DFT results

Compound & Symmetry & System & Method & Remark & Result \\
\hline
the reaction Ta(NH3)Cl3* → Ta(NH2)Cl3* + H* on N-terminated ε-TaN(10-11) & - & - & rev-vdW-DF2 & this method missed its lab check; further bonds break past the saddle & activation barrier from the adsorbed reactant 0.66 eV \\
amorphous InGaZnO_x (In/Ga/Zn molar ratio 2/1/2) & - & In atom (neighbours O at 2.09, 2.15, 2.24, 2.26, 2.37 and 2.38 Å; nearest metal Ga at 3.11 Å; 5.3 Å from the defect) at an O vacancy (charge +1; the missing O was bonded to 1 In and 2 Ga; nearest metals Ga at 1.7 Å, Ga at 1.9 Å, In at 2.6 Å, Ga at 3.1 Å and Zn at 3.4 Å) & LAK on r²SCAN geometries & not checked against measurements; a learned potential made the glass; the isotropic part lacks core polarization; this form is never the stable one in HSE06 & isotropic ¹¹⁵In hyperfine coupling 35.0 MHz; principal ¹¹⁵In hyperfine value (smallest in size) 33.2 MHz; principal ¹¹⁵In hyperfine value (middle in size) 33.4 MHz; principal ¹¹⁵In hyperfine value (largest in size) 38.5 MHz \\
amorphous InGaZnO4 of low density (5.24 g/cm³) & - & O atom (bonded to 2 Ga and 1 Zn at 1.83 to 2.03 Å), defect-free, quenched sample 4 & r2SCAN & such values missed their lab check; a learned potential made the glass; the sign means little, as η is near 1 & quadrupole coupling C_Q of ¹⁷O -4.06 MHz; field-gradient asymmetry η 0.93 \\
atomic F on the Al-terminated θ-CuAl2(001) surface & - & the most weakly bound atom of an adsorbed layer of 5.5 F atoms/nm² (4 per cell), with the others left on the surface, most stable site & rev-vdW-DF2 & - & largest displacement of a host atom (in the cell, from all its F atoms together) 0.64 Å; strain energy of the host lattice (in the cell, from all its F atoms together) 0.97 eV \\
pair of neutral Ne and Sb atoms in vacuum & - & lowest electronic state found, relative to the separate atoms & scalar-relativistic ωB97M-V & not checked against measurements & interaction energy (1.8 Å apart) 3.831 eV; interaction energy (2 Å apart) 2.406 eV; interaction energy (2.2 Å apart) 1.384 eV; interaction energy (2.4 Å apart) 0.756 eV; interaction energy (2.6 Å apart) 0.405 eV; interaction energy (2.8 Å apart) 0.212 eV \\
OH-terminated amorphous HfO$_2$ (6.7 OH nm⁻²) & - & reaction O-H* + Ru(tmm)(CO)3 → O-Ru(CO)3(tmm·H)* (Ru(tmm)(CO)3 = tricarbonyl(trimethylenemethane)ruthenium) at a full inhibitor layer of acetylacetone (enol) (bound by Hacac + OH* → C5H7O2* + H2O; 3.3 per nm²), less one molecule per cell,, 1.19 nm² cell & ωB97M-V//r²SCAN+rVV10 & not checked against measurements; a higher saddle may lie on the way; an unconfirmed saddle; one patch of a glass that a learned potential made & transition-state energy (relative to the separated reactants) 1.38 eV; activation barrier (from the adsorbed state) 1.96 eV; shift of the transition-state energy by the inhibitor (inhibited less uninhibited surface, each at its best site) 0.83 eV \\
SiO$_2$ (amorphous, dried, strained exposed Si, 1.4 free OH/nm²) & - & methylsilane adsorbed, 1.45 nm² cell, gas at 10 Pa & transition-state theory on rev-vdW-DF2//r²SCAN+rVV10 & not checked against measurements; one patch of a glass that a learned potential made; the slab has a lower form & log10 of the equilibrium fractional coverage by the intact molecule, ignoring reactions (250 °C) -8.0 \\
amorphous Si3N4 with 4.3 NH2 and 4.3 NH per nm² & - & reaction N-H* + Ru(EtCp)2 → N-Ru(EtCp)* + EtCpH (Ru(EtCp)2 = bis(ethylcyclopentadienyl)ruthenium) at a full inhibitor layer of trichloro(propyl)silane (bound by Si(nPr)Cl3 + H* → SiC3H7Cl2* + HCl; 2.6 per nm²), 1.16 nm² cell & ωB97M-V//r²SCAN+rVV10 & not checked against measurements; a higher saddle may lie on the way; its edge-sharing tetrahedra may be unusually reactive; one patch of a glass that a learned potential made; the slab has a lower form & transition-state energy (relative to the separated reactants) 3.70 eV; activation barrier (from the adsorbed state) 4.73 eV; shift of the transition-state energy by the inhibitor (inhibited less uninhibited surface, each at its best site) 1.72 eV \\
Al$_2$O$_3$ (amorphous, bare surface) & - & reaction Hf(NEtMe)4 → Hf(NEtMe)3* + NEtMe* (Hf(NEtMe)4 = tetrakis(ethylmethylamido)hafnium), 1.11 nm² cell, gas at 10 Pa & transition-state theory on rev-vdW-DF2//r²SCAN+rVV10 & this method missed its lab check on sticking probabilities; an unconfirmed saddle; crowded by its periodic images; includes a rearrangement of the surface; one patch of a glass that a learned potential made; with estimated vibrations & Arrhenius activation energy of the reaction from the adsorbed state (250 °C) 1.14 eV; log10 of the rate constant of the reaction from the adsorbed state in s⁻¹ (250 °C) 3.4; log10 of the forward rate per site in s⁻¹, ignoring the reverse reaction (250 °C) 3.4 \\
a-GaZnO (Ga:Zn = 1:1) & - & Ga atom (bonded to 4 O at 1.88 to 1.89 Å), defect-free, quenched sample 1 & r²SCAN with semicore states & such values missed their lab check; a learned potential made the glass & quadrupole coupling C_Q of ⁷¹Ga 14.1 MHz \\
tetragonal (P42/nmc) Hf$_{0.5}$Zr$_{0.5}$O$_2$:Sr with Sr at a cation-site fraction of 3.12% and compensating V_O at an O-site fraction of 1.56% & - & stress-free, one quasi-random Zr16Hf15SrO63 cell & HSE06 on r²SCAN+rVV10 geometries & the same calculation in r2SCAN+rVV10 missed its lab check; the tetragonal cell is distorted, and is tetragonal only on average & energy relative to the polar Pca21 phase 35.1 meV per formula unit \\
IrAl & Pm-3m & Cr on Ir's site at the antiphase boundary on (110), with a shift of 1/2[1-11], after sliding sideways from the ideal structure & r2SCAN & - & magnetic moment of Cr (on the site nearest the fault plane) 3.35 μB; magnetic moment of Cr (far from the fault) 2.89 μB \\
bare TiN(100) versus amorphous SiO2 with 4.1 OH per nm² & - & initial uptake of tricarbonyl(trimethylenemethane)ruthenium after the inhibitor thiophene (100 Pa; a full layer wherever it stays), precursor at 10 Pa & transition-state theory on rev-vdW-DF2//r²SCAN+rVV10 (no better than guessing on published processes) & this method missed its lab check on sticking probabilities; first steps on ideal surfaces, not a film's selectivity; one patch of a glass that a learned potential made; the limits are for a further step that takes 1 s or no time; the reference surface relaxed to a lower form; the slab has a lower form; this approach missed its lab check on selectivity & lower limit of log10 of the uptake rate on TiN(100) over that on SiO2 (150 °C) 2.6; lower limit of log10 of the uptake rate on TiN(100) over that on SiO2 (250 °C) -0.4; lower limit of log10 of the uptake rate on TiN(100) over that on SiO2 (350 °C) -2.2; upper limit of log10 of the uptake rate on TiN(100) over that on SiO2 (150 °C) 7.3; upper limit of log10 of the uptake rate on TiN(100) over that on SiO2 (250 °C) 7.9; upper limit of log10 of the uptake rate on TiN(100) over that on SiO2 (350 °C) 8.5 \\
model Ru native oxide: disordered RuO$_2$ overlayer on Ru(0001), 3.8 OH per nm² & - & reaction MoCl5 → MoCl4* + Cl* at a full inhibitor layer of acetic acid (bound by AcOH + OH* → C2H3O2* + H2O; 3.8 per nm²), less one molecule per cell,, 1.57 nm² cell & r²SCAN+rVV10 & one patch of a glass that a learned potential made; the reference layer relaxed to a lower form & Bader charge of the reacting Ru atom at the transition state 1.56 e; Bader charge of the reacting Mo atom at the transition state 2.18 e; Bader charge of the reacting Cl atom at the transition state -0.44 e \\
the gas-phase reaction SiCl3OCH(CH2N(CH3)2)(CH3) → CH3N(CH3)CH2C(CH3)O + SiHCl3 & - & - & rev-vdW-DF2//PBE0-D3(BJ) & the same calculation in ωB97M-V missed its lab check on main-group barriers & activation enthalpy at 298 K (one step) 221.8 kJ/mol \\
Al3Sc & Pm-3m & L12 structure, in shear on (111) along [1-10], other stresses relaxed & r2SCAN & - & volume change (at 19.9% shear strain) 2.6 %; volume change (at 21% shear strain) 2.8 %; volume change (at 22.8% shear strain) 3.1 %; volume change (at 24.5% shear strain) 3.3 % \\